{"formula": "layered hexagonal AlN alloyed with Mg and Ti (8.33% and 8.33% of the cation sublattice, respectively), flat layers imposed", "case": "epitaxially strained to the (0001) plane of the wurtzite phase at -2% biaxial strain, single Al₄₀Mg₄Ti₄N₄₈ SQS", "xc": "r2SCAN+rVV10", "remark": "not checked against measurements", "total energy relative to the wurtzite-structure film [meV per formula unit]": 477.6}
{"formula": "the reaction WO2Cl2(g) + 3 CH3CH(CH3)OH(g) → W(s) + 3 CH3C(CH3)O(g) + 2 HCl(g) + 2 H2O(g)", "xc": "CCSD(T) with measured sublimation enthalpies", "ΔH_r at 298 K [eV]": 2.28}